Calculated properties

We ran DFT (r2SCAN) on MgZnSeTe (space group Pmm2) and found that its softest optical mode frequency at q = 0 (negative if unstable) is 62.79 cm⁻¹.
When B1 lead telluride is calculated with DFT (PBEsol) (remark: doubtful), the mean clamped-ion dielectric constant is 30.39 and the mean long-wavelength refractive index is 5.512. In the lab, it shows an electronic permittivity of 33 (cubic) and a refractive index of 5.76 (at 8266 nm).
When RhCu2 (space group P-3m1) is calculated with PET-OMAD-S (machine-learned potential), the volume per atom is 12.2 Å^3/atom.
When CrTiNbN3 (space group P3m1) is calculated with DFT (PBEsol), the magnetic moment per atom is 0.37 μB per atom.
We ran SevenNet-0 (machine-learned potential) on CoPt3GeSi3 (space group Pm) and found that its softest optical mode frequency at q = 0 (negative if unstable) is 43.40 cm⁻¹.
We ran revPBE on MnFe2 (space group Cmmm) (+1.5% biaxial strain in the (001) plane) and found that its near-Fermi-level density of states (DOS, window half-width ≈ 0.2 eV) is 1.088 states/eV per atom, its spin polarisation in the vicinity of the Fermi level is 53.80 % and its largest on-site spin moment is 2.368 μ_B.
We ran PET-MAD-S 1.6 (machine-learned potential) on intermetallic TaW (space group Cmmm) and found that its volume per atom is 16.9 Å^3/atom.
We ran rSCAN on SrSnHfZrO6 (space group R3m) (-1.5% biaxial strain in the (0001) plane) and found that its calculated lowest direct band-gap energy E_dir is 3.882 eV.
When CuMn2AsSe4 (space group Cm) is calculated with MACE-MPA-0+D3(BJ) (machine-learned potential) (remark: without LO-TO splitting), the highest Γ-point phonon frequency is 238 cm⁻¹.
We ran HSE06@PBE on K4OI2 (space group I4/mmm) and found that its calculated lowest direct band-gap energy E_dir is 2.717 eV.
When ordered Sc0.5In0.5N (space group R-3m) (uniaxial strain ∥ [0001]: +3%, transverse dimensions constant) is calculated with DFT (PBE), the hole effective mass (harmonic mean over directions) is 0.431 m0, the ΔE vs. the undeformed cell is 11.49 meV per atom and the axial stress under uniaxial loading (tensile positive) is 10.13 GPa.
When intermetallic CoRu2Ni (space group P-6m2) is calculated with PET-OMat-S (machine-learned potential), the elastic modulus C44 is 100.7 GPa, the ν_H is 0.289, the polycrystalline longitudinal sound velocity is 5.993 km s⁻¹, the isotropic aggregate V_S is 3.262 km s⁻¹ and the Θ_D (elastic) is 468.4 K.